Simulation summary

Task: estimate the DFT-PBEsol result for orthorhombic Ba1 Ge1 Li1 Sn1 (space group Cmcm, No. 63).
Answer: resistivity at 300 K of a square wire 8 nm wide 44.4 μΩ cm

Task: estimate the DFT (r2SCAN) result for rhombohedral Cd1 Mg2 Mo1 O6 (space group R3, No. 146) (gap: HSE06, wavelength: 589, thickness: 500).
Answer: computed Kane energy of the transition across the least direct gap 0.06 eV